Cd_In in ZB InAs was studied in r²SCAN+rVV10, where its nearest-neighbour distance dNN of Cd (neighbour: As), charge -1 equals 2.61 Å and its off-center displacement of Cd (charge state -1) equals 0.00 Å.

Cd_Al in CuAu-ordered GaAlAs2 (P-4m2, no. 115) (ordered alloy) was studied in DD-RSH-CAM, where its nearest-neighbour distance dNN of Cd (neighbour: As), charge 0 equals 2.57 Å, its off-center displacement of Cd (charge state 0) equals 0.02 Å, its nearest-neighbour distance dNN of Cd (neighbour: As), charge -1 equals 2.59 Å and its off-center displacement of Cd (charge state -1) equals 0.01 Å.